Crystal; Symmetry; Method; Near-Fermi-level density of states (DOS, window half-width ≈ 0.4 eV) [states/eV per atom]
ordered Zr0.5Ti0.5N; P2/m, No. 10; DFT-PBEsol; 0.374
W3TiSi2C6; P31m, No. 157; WC; 0.434